Ti₃VO₈ (space group Immm, #71), -1.5% (100) biaxial strain / PBEsol+DMFT / calculated bandgap: 0.46 eV
Ni₃AgSb₂Bi (space group Cm, #8), uniaxial strain ∥ [001]: +1.5% / PET-MAD-S 1.6 (machine-learned potential) / strain energy per atom: 1.154 meV per atom / uniaxial tensile stress (negative in compression): 1.339 GPa
MgLaYAl (space group P4₂/mmc, #131) / DFT-PBEsol / volume per atom: 26.1 A^3/atom
selenium monosulfide (space group P1, #1), +2% (001) biaxial strain / rMGGAC / conduction-band effective mass: 0.94 mₑ